Calculated properties

powellite (calcium molybdate), (001) surface plane, 11.3 Å thin film; r2SCAN meta-GGA; ionization potential 7.72 eV
Pb3Sn2Se2Te3 in C2/m, (110) surface plane, 8.3 Å thin film; HSE06 hybrid DFT; ionization potential 4.89 eV
InGaAsSb in Cm, (010) surface plane, 6.5 Å thin film; DFT-LDA; ionization potential 4.96 eV
WMoSSe3 in Pmc21, two-dimensional crystal, thickness of 2 layers; r2SCAN meta-GGA (remark: doubtful); ionization potential 5.64 eV
Cs2NaTiCl6, thin film exposing the (110) face, thickness: approx. 11 Å; HSE06 hybrid DFT; ionization potential 5.72 eV
CsHg2GaSe4, thin film exposing the (001) face, about 9 Å thick, orientation given in the ordered crystal's axes, with zinc in place of the outermost mercury; HISS; ionization potential 6.62 eV
Sb2SSeTe, neutral vacancy on the S sublattice (V_S) (site 1 of 2) in a sheet, cell size N_atoms = 20; HSE06 hybrid DFT; ionization potential 4.50 eV
Hf3SnS8 in P2/m, two-dimensional crystal, thickness of 2 layers; rVV10; ionization potential 6.67 eV